First-principles data

At the r2SCAN+rVV10 level, zinc blende GaN with Dy on 25% of the cation sites (stress-free, one quasi-random Ga36Dy12N48 cell) (remark: not checked against measurements) shows an a lattice parameter of 4.676 Å.
According to ωB97M-V/SMD//B3LYP-D4, Si–O bond cleavage in Si(OSiH3)F2-OSiH3 (a cluster model of SiO2) by H2SO4 in aqueous solution (associative reaction path, 1 M etchant as a preformed complex, 3 added explicit waters) (remark: this method missed its lab check; the change with temperature is unreliable) has a Gibbs free energy of activation ΔG‡ at 80 °C for the greatest climb from the reactants or any previously reached minimum of 82.2 kJ mol⁻¹, a common logarithm of the transition-state theory (TST) rate per bond per second with 1 molar pre-associated etchant at 80 °C of 0.7, a Gibbs free energy of activation ΔG‡ at 160 °C for the greatest climb from the reactants or any previously reached minimum of 99.3 kJ mol⁻¹ and a common logarithm of the transition-state theory (TST) rate per bond per second with 1 molar pre-associated etchant at 160 °C of 1.0.